Simulation summary

HSE06 hybrid DFT gives Sr4STe2Se in Cmmm, No. 65 a ΔH_mix relative to Sr4SSe3 (Cmmm) and Sr4STe3 (Cmmm) of 39.97 meV/atom.